- scission of TiI2* into TiI* and I* on γ-TiAl(110) terminated by Al: rev-vdW-DF2 transition-state Ti–I bond length for the bond being broken 3.81 Å, magnitude of the imaginary vibrational wavenumber at the saddle point, slab kept rigid 11 1/cm, net Bader charge of the adsorbate at the transition state -0.51 e, ZPE difference between transition state and initial state -0.01 eV